Computed values

Crystal; Space group; Case; Method; Result
ZrHf₃Se₈; P2/m; -; PET-OMAD-S+D3(BJ) (machine-learned potential); cell volume per atom 23 Å³ per atom
(001)-oriented Na₃HF₂ surface; C2/m; film thickness 12.7 Å; PBE; surface formation energy 0.4 J m⁻²
Hf2Ti3CN4; R-3m; B substituting for N (next to 3 Hf and 3 Ti), 25% B; vdW-DF-cx; electronic density of states near the Fermi level (within about 0.4 eV) 0.359 states/eV per atom
Zn₅MgO₆; Cm; -; PBE; "G_Hill 42.39 GPa; Hill Young's modulus EH 114.4 GPa; Hill-averaged Poisson ratio 0.349"